tetragonal silicon(IV) sulfide was studied in PBEsol0, where its calculated Eg^dir equals 4.471 eV.